α-cristobalite SiO2(101) with 4.9 single silanols per nm², band of the O-H stretch of OH bonded to C and Hf (one mode per cell) at the reacting site after the step O-HfCl3* + glycol → O-HfCl2(OCH2CH2OH)* + HCl (earlier: HfCl4 binds at O-H and loses Cl as HCl), 1.6 nm² cell by GGA-PBEsol (remark: not checked against measurements; another conformer than in r2SCAN+rVV10; the product may have lower forms) → IR band intensity per simulation cell (electric field along the surface normal) 33 km/mol